Simulation summary

CaLa<sub>2</sub>GeN [P4/mmm, no. 123] (using the CaLa<sub>2</sub>SnN cell parameters) was studied in DFT-PBEsol, where its calculated band gap equals 0.0 eV.